Simulation summary

The (110) facet of AlNiSi (F-43m) (spin-unpolarized) was studied in r²SCAN, where its surface energy equals 1.79 J/m2.
A neutral Zn vacancy defect in Hf$_2$ZnN$_3$ (R3m) (zinc-rich environment) was studied in r²SCAN, where its formation energy equals -0.33 eV.
V$_7$TiHf$_3$BaO$_{24}$ (P1) was studied in HSE06 (remark: the magnetic order is undecided), where its largest atomic moment equals 0.71 μB, its magnetisation equals 0.11 T and its lead of parallel spins over the best other order equals 0.0 meV per magnetic atom.
CrB-type YSi (Cmcm) was studied in r²SCAN, where its formation energy equals -0.90 eV/atom. Experimentally, it has a formation enthalpy of -135 kJ/mol (298 K).